Calculated properties

formula; space group; system; method; remark; γ_surf [J m⁻²]
iron gallium silicide (Fe12GaSi3); #166; (11-23)-oriented surface; DFT (r2SCAN); -; 2.15
CaBi2; Cmcm; (010) surface; r2SCAN+rVV10; -; 0.54
lutetium germanide (Lu5Ge3); #193; (0001)-oriented surface; DFT (r2SCAN); -; 1.33
CaCu6Ge2; Cmcm; (023) surface; DFT (r2SCAN); -; 1.14
Ge1 Ni1 O6 Te1; #102; (110)-oriented surface; r2SCAN+U; -; 1.27
As2 Ba2 O2 Zn3; #139; (103)-oriented surface; DFT (r2SCAN); -; 0.67
TiW3N4; Pm-3m; (100) surface; DFT (r2SCAN); perhaps lowered by a distortion; 0.39
strontium magnesium silicide (SrMg5Si2); #71; (121)-oriented surface; DFT (r2SCAN); -; 0.73
europium ruthenium silicide (EuRuSi2); #11; (100)-oriented surface; DFT (r2SCAN); -; 1.37
potassium niobium fluoride (KNbF6); #132; (110)-oriented surface; DFT (r2SCAN); -; 0.16
copper iron sulfide (Cu3FeS4); #121; (111)-oriented surface; DFT (r2SCAN); -; 0.60
magnesium beryllium telluride (MgBe2Te3); #36; (110)-oriented surface; DFT (r2SCAN); -; 0.33